Calculations on Ni4Al3Sn in No. 229 with LAK yield a density of states within about 0.4 eV of the Fermi level of 0.380 states/eV per atom.
With GGA-PBEsol, we obtain for a neutral missing carbon atom (VC) (site 2 of 4) in TaNb2C3 in No. 10 (24-atom supercell) a density of states within about 0.4 eV of the Fermi level of 0.350 states/eV per atom.
With RPBE, we obtain for Zn3Sn in Pmmn a density of states within about 0.4 eV of the Fermi level of 0.358 states/eV per atom.
With GGA-PBEsol, we obtain for Co substituting for Ni in ScNi3 in Pm-3m (4.17% Co) a density of states within about 0.4 eV of the Fermi level of 0.950 states/eV per atom, a spin polarisation near the Fermi level of -25.36 %, a net spin moment of the cell of 4.177 μB and a largest spin moment on one atom of 1.098 μB.
With GGA-PBEsol, we obtain for CsRb3 in No. 225 a density of states within about 0.4 eV of the Fermi level of 0.948 states/eV per atom.
With GGA-PBE, we obtain for RuNi in No. 166 a density of states within about 0.4 eV of the Fermi level of 1.481 states/eV per atom.
Calculations on BaSr2Pt3Sb3 in No. 155 with GGA-PBEsol yield a density of states within about 0.4 eV of the Fermi level of 0.521 states/eV per atom, a shear modulus (Hill average) of 26.46 GPa, a Young's modulus (Hill average) of 70.16 GPa, a highest zone-centre vibration of the computed cell of 198.2 cm⁻¹, an energy of mixing from BaPtSb and SrPtSb in the P-6m2 structure of 10.70 meV/atom and a Poisson's ratio (Hill average) of 0.326.
Calculations on Zr5SiSb3 in No. 193 with GGA-PBE yield a density of states within about 0.4 eV of the Fermi level of 0.447 states/eV per atom.
Calculations on an antimony substitutional on tungsten (SbW) in NbWSe4 in No. 187 (1 of 4 replaced) with PBE+D3(BJ) yield a density of states within about 0.4 eV of the Fermi level of 0.535 states/eV per atom.
With LAK, we obtain for a neutral H interstitial in MgCu4Sn in F-43m (24-atom cell) a density of states within about 0.4 eV of the Fermi level of 0.136 states/eV per atom.
Calculations on Ga2Al2PNSb2 in P2 with r²SCAN yield a density of states within about 0.4 eV of the Fermi level of 0.185 states/eV per atom, a shear modulus (Hill average) of 34.96 GPa, a Young's modulus (Hill average) of 91.01 GPa, a highest zone-centre vibration of the computed cell of 550.1 cm⁻¹, a Poisson's ratio (Hill average) of 0.301 and a longitudinal speed of sound in a polycrystal of 5.112 km/s.
With rev-vdW-DF2, we obtain for a neutral tellurium-on-selenium antisite defect (TeSe) (next to 3 Mo) in TaMoSe2Te2 in No. 156 (24-atom supercell) a density of states within about 0.4 eV of the Fermi level of 0.483 states/eV per atom.
Calculations on Hf2Ta3C5 in R-3m with r²SCAN yield a density of states within about 0.4 eV of the Fermi level of 0.251 states/eV per atom.
With GGA-PBEsol, we obtain for a neutral missing oxygen atom (VO) in β-MnO2 (24-atom supercell) a density of states within about 0.4 eV of the Fermi level of 0.328 states/eV per atom, a spin polarisation near the Fermi level of -4.07 %, a net spin moment of the cell of 0.123 μB and a largest spin moment on one atom of 2.987 μB.
Calculations on the neutral copper self-interstitial (Cu_i) in SrCuP in No. 194 (24-atom supercell) with GGA-PBEsol yield a density of states within about 0.4 eV of the Fermi level of 0.233 states/eV per atom.
Calculations on HfRe2 in No. 194 with GGA-PBEsol yield a density of states within about 0.4 eV of the Fermi level of 0.853 states/eV per atom.
With LDA, we obtain for a phosphorus substitutional on sulfur (PS) (5-fold site) in CuS in No. 63 (5.56% P doping) a density of states within about 0.4 eV of the Fermi level of 0.335 states/eV per atom.
Calculations on a neutral missing scandium atom (VSc) in ScZrGa2Ge2 in No. 38 (36-atom supercell) with r²SCAN yield a density of states within about 0.4 eV of the Fermi level of 0.416 states/eV per atom.
Calculations on RuIr3O8 in No. 65 with SCAN yield a density of states within about 0.4 eV of the Fermi level of 0.449 states/eV per atom.
Calculations on Ta2Nb3N5 in P-6m2 with GGA-PBE yield a density of states within about 0.4 eV of the Fermi level of 0.098 states/eV per atom.
Calculations on a bismuth substitutional on sulfur (BiS) (next to 3 Mo) in NbMoS4 in No. 187 (25% Bi doping) with optB88-vdW yield a density of states within about 0.4 eV of the Fermi level of 0.675 states/eV per atom.
Calculations on a neutral missing tungsten atom (VW) in WMoSi4 in No. 65 (48-atom supercell) with GGA-PBEsol yield a density of states within about 0.4 eV of the Fermi level of 0.097 states/eV per atom.
Calculations on PtCuAl4 in No. 97 with LAK yield a density of states within about 0.4 eV of the Fermi level of 0.331 states/eV per atom.
Calculations on La2CeIr9 in No. 160 with SCAN (remark: doubtful: the average over energy may be far from the value at the Fermi level itself, and can even change the other way) yield a density of states within about 0.4 eV of the Fermi level of 1.039 states/eV per atom.
Calculations on neutral oxygen at an interstitial site (O_i) in TaNbCN in No. 160 (28-atom supercell) with GGA-PBEsol yield a density of states within about 0.4 eV of the Fermi level of 0.306 states/eV per atom.
With MS2, we obtain for TaNbSi4 in No. 3 a density of states within about 0.4 eV of the Fermi level of 0.292 states/eV per atom.
With GGA-PBE, we obtain for Zn substituting for Al (site 2 of 2) in D022 NbAl3 in I4/mmm (1 in 27) (remark: doubtful) a density of states within about 0.4 eV of the Fermi level of 0.192 states/eV per atom.
Calculations on the neutral sulfur self-interstitial (S_i) in NbSnS2Se2 in No. 156 (24-atom supercell) with PBE+D3(BJ) yield a density of states within about 0.4 eV of the Fermi level of 0.274 states/eV per atom.
With rev-vdW-DF2, we obtain for CrTaS4 in No. 187 a density of states within about 0.4 eV of the Fermi level of 0.436 states/eV per atom.
With GGA-PBE, we obtain for a neutral missing tungsten atom (VW) (site 1 of 2) in TaW2N3 in No. 159 (36-atom supercell) a density of states within about 0.4 eV of the Fermi level of 0.337 states/eV per atom.
Calculations on a cadmium substitutional on aluminum (CdAl) in Pt3Al in No. 140 (1 of 8 replaced) with r²SCAN (remark: doubtful: the average over energy may be far from the value at the Fermi level itself, and can even change the other way) yield a density of states within about 0.4 eV of the Fermi level of 0.564 states/eV per atom.
Calculations on a neutral cobalt-on-nickel antisite defect (CoNi) in Fe3Co2Ni in No. 123 (24-atom supercell) with GGA-PBEsol yield a density of states within about 0.4 eV of the Fermi level of 0.920 states/eV per atom, a spin polarisation near the Fermi level of -64.46 %, a net spin moment of the cell of 50.01 μB and a largest spin moment on one atom of 2.730 μB.